Calculated properties

| compound | system | functional | remark | result |
|---|---|---|---|---|
| thermal Ir ALD recipe on Ir(111) with an Ir(HFAC)(CO)2 dose, then a dose of O2, then one of H2 | doses: 10 Pa for 2 s then 100 Pa for 10 s then 100 Pa for 10 s, with 5 s purges, hfac: hexafluoroacetylacetonate | a mean-field microkinetic model on rev-vdW-DF2 (worse than guessing on published processes) | this model missed its lab check; the model has no sink for the precursor's carbon, so any that stays limits growth; no sign that the precursor is stable; the precursor may go on decomposing, so the real window may end far lower; the film may be impure; near this end, the outcome rests on a by-product's vapour pressure, which is very unsure; near this end, etching may be this functional's error | highest temperature of the ALD window, scanned from 50 to 400 °C 375 °C |
| m-HfO2 | Pd_Hf center, charge -1, spin 1/2, about C1 symmetry, nucleus: Hf with 7 O at 1.99 to 2.30 Å, 3.92 Å from the atom with the most spin | r2SCAN on HSE06 geometries | - | integrated spin magnetization in the atom's Voronoi volume 0.009 electrons |
| amorphous indium gallium oxide with an atomic In:Ga ratio of 2:1 | O atom (bonded to 2 In and 1 Ga; 3.15 Å from the defect) at interstitial H (charge -1; as H on metal; nearest metals In at 1.8 Å, In at 2.0 Å, In at 2.1 Å, Ga at 3.2 Å and In at 3.5 Å) | r2SCAN | such values missed their lab check; a learned potential made the glass; usually not the lowest form at this charge | NQCC C_Q for ¹⁷O 4.49 MHz; electric-field-gradient (EFG) asymmetry η 0.50 |
| amorphous indium zinc oxide with an atomic In:Zn ratio of 1:2 | O atom (neighbours Zn at 1.95 Å (which has 4 O), Zn at 1.96 Å (4 O), In at 2.09 Å (5 O), Zn at 2.14 Å (4 O)), defect-free, quenched sample 7 | r2SCAN ΔSCF | not checked against measurements; a learned potential made the glass | O 1s core-level shift (CLS) from the mean O binding energy in the pristine film 0.28 eV |
| amorphous oxide with a metal composition of In:Ga:Zn = 1:1:2 | Ga atom (neighbours O at 1.82, 1.83, 1.85 and 1.85 Å; nearest metal Zn at 2.99 Å), defect-free, quenched sample 8 | r2SCAN ΔSCF | not checked against measurements; a learned potential made the glass | Ga 2p core-level shift (CLS) from the mean Ga binding energy in the pristine film -0.27 eV |
| alpha-As2Se3 | Ni_i center | r2SCAN+rVV10 with HSE06 band edges | a lower state may be missing; a charge may not be stable | zero-phonon transition energy for electron capture by the q = +1 defect 1.26 eV; reorganization energy for electron capture by the q = +1 defect 0.88 eV |
| a 5-atom Co cluster on α-cristobalite SiO2(101) with 2.4 OSiMe3 and 2.4 OH per nm² | lowest form found, unreacted with the surface | r2SCAN+rVV10 | this method missed its lab check; may include a change of the surface itself; an atom lies within the surface; rests on an intact structure that is metastable against reacting with the surface; the reference is hcp Co, though this method puts fcc lower | E_f/atom, referenced to the bulk metal 2.42 eV |
| amorphous oxide with a metal composition of In:Ga:Zn = 3:2:1 | O atom (neighbours Ga at 1.95 Å (which has 4 O), Zn at 2.09 Å (5 O), In at 2.20 Å (5 O), In at 2.23 Å (6 O); 2.53 Å from the defect) at an O vacancy holding one H (charge +1; as H on metal; the missing O was bonded to 1 In, 1 Ga and 1 Zn; nearest metals Ga at 1.8 Å, In at 2.1 Å, Zn at 2.3 Å, Ga at 3.1 Å and In at 3.7 Å) | r2SCAN ΔSCF | not checked against measurements; a learned potential made the glass; without the cell's charged background, about 0.2 eV higher per unit of positive charge | O 1s core-level shift (CLS) from the mean O binding energy in the pristine film 0.25 eV |